{"compound": "PdPt2PTe", "space_group": "P21/m", "method": "PET-OMat-S (machine-learned potential)", "Hill shear modulus [GPa]": 28.44, "E_VRH [GPa]": 78.38, "Poisson's ratio from the Hill-averaged bulk and shear moduli": 0.378, "longitudinal acoustic velocity (polycrystalline average) [km/s]": 3.514, "transverse wave speed cT in a polycrystalline solid [km/s]": 1.557, "Debye characteristic temperature from elastic data [K]": 197.7}
{"compound": "ZrHfSiGe", "space_group": "P2_1/m, monoclinic", "method": "GGA-PBEsol", "ΔHf [eV/atom]": -0.9}